wurtzite aluminium nitride [P6_3mc], O interstitial, direction-averaged, at a neutral defect density of 1e20 cm^-3; r²SCAN + T-matrix and Boltzmann transport (remark: this method missed its lab check); LTC at room temperature with a 20 nm boundary MFP 30.4 W/m-K; LTC at room temperature with a 100 nm boundary MFP 66.7 W/m-K; LTC at room temperature with a 1000 nm boundary MFP 118 W/m-K
4H-carborundum [P6_3mc], substitutional Ge impurity at the C site, 4H, C(h) site, neutral defects at 1×10²⁰ cm⁻³, directionally averaged; HSE06 (partly with r²SCAN force constants) + T-matrix and Boltzmann transport (remark: the same calculation in r2SCAN missed its lab check); LTC at room temperature with a 20 nm boundary MFP 25.1 W/m-K; LTC at room temperature with a 100 nm boundary MFP 52.7 W/m-K; LTC at room temperature with a 1000 nm boundary MFP 90.9 W/m-K
c-boron nitride, substitutional Si impurity at the N site, charge state +2, 3 unpaired electrons, free-carrier scattering neglected; HSE06 (partly with r²SCAN force constants) + T-matrix and Boltzmann transport (remark: the same calculation in r2SCAN missed its lab check on dopants that give free carriers; the defect's scattering is probably a little low; leaves out scattering by the defect's spin or reorientation; from a small supercell, whose images affect the defect strongly); phonon thermal conductivity at room temperature and a defect density of 1 × 10¹⁷ cm⁻³ 902 W/m-K; lattice thermal conductivity (LTC) with 1 × 10^18 defects/cm^3 at room temperature 880 W/m-K; lattice thermal conductivity (LTC) with 1 × 10^19 defects/cm^3 at room temperature 752 W/m-K; lattice thermal conductivity κL (300 K, 1e20 defects/cm³) 439 W/m-K; κL at room temperature with 1 × 10²¹ defects/cm³ 182 W/m-K
zinc-blende AlP [F-43m], Sn on P's site, charge -1, no free-carrier scattering; r²SCAN + T-matrix and Boltzmann transport (remark: this method missed its lab check on dopants that give free carriers; the defect's scattering is probably a little low); phonon thermal conductivity at room temperature and a defect density of 1 × 10¹⁷ cm⁻³ 105 W/m-K; lattice thermal conductivity (LTC) with 1 × 10^18 defects/cm^3 at room temperature 100 W/m-K; lattice thermal conductivity (LTC) with 1 × 10^19 defects/cm^3 at room temperature 81.3 W/m-K; lattice thermal conductivity κL (300 K, 1e20 defects/cm³) 42.8 W/m-K; κL at room temperature with 1 × 10²¹ defects/cm³ 14.4 W/m-K
β-Si3N4 [P63/m], Sn on Si's site, neutral, averaged over directions; r²SCAN + T-matrix and Boltzmann transport (remark: this method missed its lab check; may not be converged in the phonon mesh; this method makes the pure crystal's conductivity far too high); phonon thermal conductivity at room temperature and a defect density of 1 × 10¹⁷ cm⁻³ 204 W/m-K; lattice thermal conductivity (LTC) with 1 × 10^18 defects/cm^3 at room temperature 194 W/m-K; lattice thermal conductivity (LTC) with 1 × 10^19 defects/cm^3 at room temperature 148 W/m-K; lattice thermal conductivity κL (300 K, 1e20 defects/cm³) 68.8 W/m-K
zinc-blende InAs [F-43m], Si on In's site, charge +1, no free-carrier scattering, 1e20 defects/cm³; HSE06 (partly with r²SCAN force constants) + T-matrix and Boltzmann transport (remark: the same calculation in r2SCAN missed its lab check on dopants that give free carriers; the defect's scattering is probably a little low); lattice thermal conductivity at room temperature with defect scattering from force-constant changes only 22.0 W/m-K
rutile SnO2 [P42/mnm], F on O's site, charge +1, no free-carrier scattering, 1e20 defects/cm³; r²SCAN + T-matrix and Boltzmann transport (remark: this method missed its lab check on dopants that give free carriers; the defect's scattering is probably a little low); phonon thermal conductivity normal to the c-axis at room temperature 37.4 W/m-K; c-axis lattice thermal conductivity κL at room temperature 54.2 W/m-K
zinc-blende GeSi [F-43m], Sb on Si's site, ordered model, charge +1, no free-carrier scattering; PBEsol (partly with r²SCAN force constants) + T-matrix and Boltzmann transport (remark: the same calculation in r2SCAN missed its lab check on dopants that give free carriers; the real, disordered material conducts heat much less well); phonon thermal conductivity at room temperature and a defect density of 1 × 10¹⁷ cm⁻³ 108 W/m-K; lattice thermal conductivity (LTC) with 1 × 10^18 defects/cm^3 at room temperature 104 W/m-K; lattice thermal conductivity (LTC) with 1 × 10^19 defects/cm^3 at room temperature 84.4 W/m-K; lattice thermal conductivity κL (300 K, 1e20 defects/cm³) 49.0 W/m-K; κL at room temperature with 1 × 10²¹ defects/cm³ 19.5 W/m-K
C [Fd-3m], W on C's site, neutral, 2 unpaired electrons; PBEsol (partly with r²SCAN force constants) + T-matrix and Boltzmann transport (remark: the same calculation in r2SCAN missed its lab check; leaves out scattering by the defect's spin or reorientation; from a small supercell, whose images affect the defect strongly); phonon thermal conductivity at room temperature and a defect density of 1 × 10¹⁷ cm⁻³ 2300 W/m-K; lattice thermal conductivity (LTC) with 1 × 10^18 defects/cm^3 at room temperature 2120 W/m-K; lattice thermal conductivity (LTC) with 1 × 10^19 defects/cm^3 at room temperature 1370 W/m-K; lattice thermal conductivity κL (300 K, 1e20 defects/cm³) 403 W/m-K
wurtzite zinc monoxide [P6_3mc], substitutional Er impurity at the Zn site, charge state +1, free-carrier scattering neglected, defect concentration 1 × 10²⁰ cm⁻³, directionally averaged; PBEsol (partly with r²SCAN force constants) + T-matrix and Boltzmann transport (remark: the same calculation in r2SCAN missed its lab check on dopants that give free carriers; the defect's scattering is probably a little low); lattice thermal conductivity at room temperature with defect scattering from force-constant changes only 33.2 W/m-K
bixbyite diindium trioxide [Ia-3], substitutional Pt impurity at the In site, indium site of S6 point symmetry, charge q = +1, scattering from mobile carriers omitted, [defect] = 1 × 10²⁶ m⁻³; HSE06 (partly with r²SCAN force constants) + T-matrix and Boltzmann transport (remark: the same calculation in r2SCAN missed its lab check on dopants that give free carriers; the defect's scattering is probably a little low); LTC at room temperature with a 20 nm boundary MFP 3.65 W/m-K; LTC at room temperature with a 100 nm boundary MFP 5.96 W/m-K; LTC at room temperature with a 1000 nm boundary MFP 9.78 W/m-K
beta-gallium sesquioxide, substitutional C impurity at the O site, threefold (two tetrahedral Ga neighbors) O site, neutral, C relaxed off the site, 1e20 defects/cm³, axes b < c < a; HSE06 (partly with r²SCAN force constants) + T-matrix and Boltzmann transport (remark: the same calculation in r2SCAN missed its lab check); a-axis phonon thermal conductivity at room temperature 11.3 W/m-K; κL along b at room temperature 17.5 W/m-K; phonon thermal conductivity normal to the (001) plane at room temperature 15.1 W/m-K
cubic aluminium arsenide, B interstitial, defects of charge +1, ignoring scattering from mobile carriers; HSE06 (partly with r²SCAN force constants) + T-matrix and Boltzmann transport (remark: the same calculation in r2SCAN missed its lab check on dopants that give free carriers; the defect's scattering is probably a little low; from a small supercell, whose images affect the defect strongly); phonon thermal conductivity at room temperature and a defect density of 1 × 10¹⁷ cm⁻³ 99.4 W/m-K; lattice thermal conductivity (LTC) with 1 × 10^18 defects/cm^3 at room temperature 94.4 W/m-K; lattice thermal conductivity (LTC) with 1 × 10^19 defects/cm^3 at room temperature 70.9 W/m-K; lattice thermal conductivity κL (300 K, 1e20 defects/cm³) 31.8 W/m-K; κL at room temperature with 1 × 10²¹ defects/cm³ 11.0 W/m-K
MgO [Fm-3m], Ba on Mg's site, neutral, 1e20 defects/cm³; r²SCAN + T-matrix and Boltzmann transport (remark: this method missed its lab check); LTC at room temperature with a 20 nm boundary MFP 15.0 W/m-K; LTC at room temperature with a 100 nm boundary MFP 21.8 W/m-K; LTC at room temperature with a 1000 nm boundary MFP 27.5 W/m-K
wurtzite gallium mononitride, substitutional Ru impurity at the Ga site, +1 charge state, excluding phonon scattering by free carriers, isotropic average; HSE06 (partly with r²SCAN force constants) + T-matrix and Boltzmann transport (remark: the same calculation in r2SCAN missed its lab check on dopants that give free carriers; the defect's scattering is probably a little low; from a small supercell, whose images affect the defect strongly); phonon thermal conductivity at room temperature and a defect density of 1 × 10¹⁷ cm⁻³ 238 W/m-K; lattice thermal conductivity (LTC) with 1 × 10^18 defects/cm^3 at room temperature 236 W/m-K; lattice thermal conductivity (LTC) with 1 × 10^19 defects/cm^3 at room temperature 219 W/m-K; lattice thermal conductivity κL (300 K, 1e20 defects/cm³) 149 W/m-K; κL at room temperature with 1 × 10²¹ defects/cm³ 68.5 W/m-K
cubic indium monophosphide [F-43m], substitutional N impurity at the P site, defect conc. 1E20/cm³, charge 0; r²SCAN + T-matrix and Boltzmann transport (remark: this method missed its lab check); κL (300 K, defect mass perturbation only) 61.2 W/m-K; lattice thermal conductivity at room temperature with defect scattering from force-constant changes only 41.9 W/m-K
IGZO (ZnInGaO4) [R3m], substitutional Ge impurity at the Zn site, ordered approximant, 1e20 defects/cc, each with charge +2, excl. free-carrier scattering, directional avg.; r²SCAN + T-matrix and Boltzmann transport (remark: this method missed its lab check on dopants that give free carriers; the real, disordered material conducts heat much less well); κL (300 K, defect mass perturbation only) 24.7 W/m-K
zinc-blende BP [F-43m], interstitial As, charge -1, no free-carrier scattering, 1e20 defects/cm³; HSE06 (partly with r²SCAN force constants) + T-matrix and Boltzmann transport (remark: the same calculation in r2SCAN missed its lab check on dopants that give free carriers; from a small supercell, whose images affect the defect strongly); lattice thermal conductivity at room temperature with defect scattering from force-constant changes only (defect mass neglected) 216 W/m-K
tetragonal germanium(IV) oxide, substitutional Sn impurity at the Ge site, direction-averaged, at a neutral defect density of 1e20 cm^-3; PBEsol (partly with r²SCAN force constants) + T-matrix and Boltzmann transport (remark: the same calculation in r2SCAN missed its lab check); LTC at room temperature with a 20 nm boundary MFP 12.7 W/m-K; LTC at room temperature with a 100 nm boundary MFP 21.9 W/m-K; LTC at room temperature with a 1000 nm boundary MFP 32.3 W/m-K
zinc-blende gallium monoarsenide [F-43m], substitutional Mo impurity at the Ga site, defects of charge -1, ignoring scattering from mobile carriers; r²SCAN + T-matrix and Boltzmann transport (remark: this method missed its lab check on dopants that give free carriers; the defect's scattering is probably a little low; the change in the bonds probably reaches beyond the atoms calculated); phonon thermal conductivity at room temperature and a defect density of 1 × 10¹⁷ cm⁻³ 42.6 W/m-K; lattice thermal conductivity (LTC) with 1 × 10^18 defects/cm^3 at room temperature 42.5 W/m-K; lattice thermal conductivity (LTC) with 1 × 10^19 defects/cm^3 at room temperature 41.7 W/m-K; lattice thermal conductivity κL (300 K, 1e20 defects/cm³) 35.7 W/m-K; κL at room temperature with 1 × 10²¹ defects/cm³ 19.8 W/m-K
aluminium antimonide (AlSb) [F-43m]; r²SCAN + Boltzmann transport (3- and 4-phonon and isotope scattering) (remark: only informally compared with measurements); LTC at room temperature with a 20 nm boundary MFP 6.31 W/m-K; LTC at room temperature with a 100 nm boundary MFP 17.9 W/m-K; LTC at room temperature with a 1000 nm boundary MFP 42.6 W/m-K
diamond cubic elemental silicon [Fd-3m], C interstitial, net charge +1, 1 unpaired e⁻, 1E20 defects/cc, free-carrier scattering omitted; r²SCAN + T-matrix and Boltzmann transport (remark: this method missed its lab check on dopants that give free carriers; leaves out scattering by the defect's spin or reorientation); LTC at room temperature with a 20 nm boundary MFP 13.6 W/m-K; LTC at room temperature with a 100 nm boundary MFP 26.0 W/m-K; LTC at room temperature with a 1000 nm boundary MFP 40.1 W/m-K
monoclinic hafnium(IV) oxide [P2_1/c], substitutional Si impurity at the Hf site, neutral, Si relaxed off the site, 1e20 defects/cm³, axes a < b < c; r²SCAN + T-matrix and Boltzmann transport (remark: this method missed its lab check; the host's anharmonic force constants fit less well than usual); a-axis phonon thermal conductivity at room temperature 9.82 W/m-K; κL along b at room temperature 10.7 W/m-K; phonon thermal conductivity normal to the (001) plane at room temperature 8.55 W/m-K
zinc-blende GaP [F-43m], H on P's site, neutral, H relaxed off the site, like an interstitial beside a vacancy, 1e20 defects/cm³; r²SCAN + T-matrix and Boltzmann transport (remark: this method missed its lab check); κL (300 K, defect mass perturbation only) 91.2 W/m-K; lattice thermal conductivity at room temperature with defect scattering from force-constant changes only 30.4 W/m-K